Calculated properties

SmScSi (I4/mmm) by SevenNet-l3i5 (machine-learned potential) -> formation energy from the elements -0.64 eV per atom
Au2CuIn (I-4m2) by PET-OMAD-S (machine-learned potential) -> formation energy from the elements -0.10 eV per atom
BaSrMg5Hg5 (Pmmm) by AM05 (remark: doubtful: it includes the strain energy of another functional's geometry) -> formation energy from the elements -0.40 eV per atom
CdPb<sub>4</sub>Se<sub>2</sub>Te<sub>3</sub> (I4mm, no. 107) by PBEsol -> formation energy from the elements -0.39 eV per atom
Ti2PtS4Se2 (Cm) by mBEEF (remark: doubtful: it includes the strain energy of another functional's geometry) -> formation energy from the elements -0.96 eV per atom
Ga<sub>4</sub>In<sub>3</sub>BP<sub>8</sub> (P3m1, no. 156) by PET-OMAD-S (machine-learned potential) -> formation energy from the elements -0.17 eV per atom
Pd<sub>2</sub>C (I4/mcm, no. 140) by PBEsol -> formation energy from the elements 0.86 eV per atom
Hg<sub>3</sub>CdS<sub>4</sub> (P-43m, no. 215) by TM -> formation energy from the elements -0.23 eV per atom
In2GaBP4 (I-42m) by HSE06 -> formation energy from the elements -0.22 eV per atom
Sb<sub>4</sub>Se<sub>3</sub> (R-3m, no. 166) by rev-vdW-DF2 -> formation energy from the elements -0.19 eV per atom
Co4Pd4PtNi4 (I4/m) by PET-OMat-S (machine-learned potential) -> formation energy from the elements 0.03 eV per atom
WLi<sub>6</sub>O<sub>6</sub> (R-3, no. 148) by PBEsol -> formation energy from the elements -2.19 eV per atom
WV<sub>2</sub>Ge<sub>2</sub> (P4/mbm, no. 127) by SOGGA -> formation energy from the elements -0.19 eV per atom
AlNb<sub>2</sub> (I4/mmm, no. 139) by LDA (remark: doubtful: it includes the strain energy of another functional's geometry) -> formation energy from the elements -0.14 eV per atom
TaPt3 (Pmmn) by PET-OMat-S (machine-learned potential) -> formation energy from the elements -0.73 eV per atom
Zn<sub>5</sub>Au<sub>2</sub>Pd (I4/mmm, no. 139) by PBEsol -> formation energy from the elements -0.27 eV per atom